MoPt2Au (space group P4/mmm), lattice parameters set to MoPt2Cu values by DFT-LDA => DOS within ~0.2 eV of EF 0.485 states/eV per atom, mean magnitude of the group velocity on the Fermi surface 5.581 10⁵ m/s
ZnFeSe2 (space group P-4m2) by DFT-LDA (remark: not the ground state) => DOS within ~0.2 eV of EF 0.973 states/eV per atom, mean magnitude of the group velocity on the Fermi surface 1.166 10⁵ m/s, spin polarization ratio near the Fermi energy -86.70 %, maximum site-projected spin moment 3.185 μB